Calculations on B19 PdTi with LDA yield a Ti spin moment of 0.00 Bohr magnetons.

With GGA-PBEsol, we obtain for Ti2Na2Sb2O (space group I4/mmm, No. 139) a Ti spin moment of 0.18 Bohr magnetons.

Calculations on spinel LiTi2O4 (space group Fd-3m) with r²SCAN+D3 yield a Ti spin moment of 0.20 Bohr magnetons.

With r²SCAN, we obtain for Au2Ti (space group I4/mmm, No. 139) a Ti spin moment of 0.65 Bohr magnetons.